4H-SiC, W(C), 4H, W_C(h) in an off-center, vacancy–interstitial-complex-like geometry, charge +3, 1 unpaired electron by r2SCAN meta-GGA => distance from W to C (the 2 nearest C among the neighbors of W and of its starting site) 2.17 Å, stretching force constant between W and C (the 2 nearest C among the neighbors of W and of its starting site) 11.2 eV/Å², distance from W to Si (the nearest Si among the neighbors of W and of its starting site) 2.24 Å, stretching force constant between W and Si (the nearest Si among the neighbors of W and of its starting site) 20.0 eV/Å², distance from W to Si (the 2nd to 3rd nearest Si among the neighbors of W and of its starting site) 2.36 Å, stretching force constant between W and Si (the 2nd to 3rd nearest Si among the neighbors of W and of its starting site) 12.7 eV/Å²